Computed values

We ran optB88-vdW on cubic Co$_{3}$Au (Pm$\bar{3}$m) (uniaxially strained by +4.5% along [111]) and found that its density of states within about 0.2 eV of the Fermi energy is 1.074 states/eV per atom, its mean Fermi speed is 3.225 10⁵ m/s, its spin polarization P close to the Fermi level is -73.78 % and its largest on-site spin moment is 1.659 μ_B.